First-principles data

Crystal, System, Method, Remark, Shear domain wall energy (Frenkel-Kontorova model) [eV/nm], Tensile domain wall energy γ_DW from the Frenkel-Kontorova model [eV/nm], Tensile domain wall thickness in the FK model [nm]
"sliding vdW homobilayer of GaSe (0° twist, initial stacking AbbA BccB, final stacking AbbA CaaC)", "biaxial strain of -4%, stacking sequence read from the bottom up, capital letters denote anions", r2SCAN+rVV10, not checked against measurements, 0.681, 1.137, 8.78
"WSSe bilayer sliding from AbA BcB to AbA CaC stacking, lower layer S-W-Se and upper layer Se-W-S from the bottom", "biaxial strain of -4%, stacking sequence read from the bottom up, capital letters denote anions", rev-vdW-DF2, not checked against measurements; sensitive to the choice of valence shells, 0.989, 1.548, 8.10
"MoSSe bilayer sliding from AbA BcB to AbA CaC stacking, lower layer Se-Mo-S and upper layer S-Mo-Se from the bottom", "P = 1 GPa along the layer normal, ABC notation starting at the bottom, uppercase for anion sites", r2SCAN+rVV10, not checked against measurements, 1.080, 1.750, 5.47
a bilayer of H-WSeTe (Se-W-Te from the bottom) on H-WSeTe (Te-W-Se from the bottom) sliding from AbA BcB to AbA CaC stacking, "sites lettered from the bottom, anions in capitals", r2SCAN+rVV10, not checked against measurements, 0.940, 1.460, 6.35
bilayer of HfSSe (Se-Hf-S from the bottom) on HfSSe (S-Hf-Se from the bottom) sliding from AbC AcB to AbC BaC stacking, "anion positions in capital letters, lowest atomic plane first", DFT-LDA, not checked against measurements, 0.690, 1.086, 6.78